DFT results

[ωB97X-D3(BJ)] vapor-phase conversion of In(CH3)3 to In(CH3N(CH3)NH)(CH3)2 by protonolysis with (CH3)2NNH2 (byproduct CH4): In-N bond length in the first product (bond formed by the reaction) = 2.03 Å, BO_Mayer(In–N) of the new bond in product 1 = 0.99, In Hirshfeld charge (first product) = 0.60 e, distance between the newly bonded H and C atoms in the second product = 1.10 Å, Mayer bond order of the new H-C bond in the second product = 1.00
[B3LYP-D4/C-PCM] the intermediate in the aqueous cleavage of the In-N bond of InF2(H2O)-NHIn(OH)2(H2O) (a cluster model of InN) by HF with H3O⁺, 3 further explicit waters, etchant at 1 mol/L, its parts already together, a path on which the metal first binds the new group; at this point: with the bond whole and a new group other than water on the metal: distance between the central In and the leaving N = 2.178 Å
[ωB97X-D3(BJ)] vapor-phase conversion of InF3 to In(N(CH3)2)F2 by protonolysis with HN(CH3)2 (byproduct HF): In-N bond length in the first product (bond formed by the reaction) = 1.97 Å, BO_Mayer(In–N) of the new bond in product 1 = 1.12, In Hirshfeld charge (first product) = 0.83 e, distance between the newly bonded H and F atoms in the second product = 0.93 Å, Mayer bond order of the new H-F bond in the second product = 0.97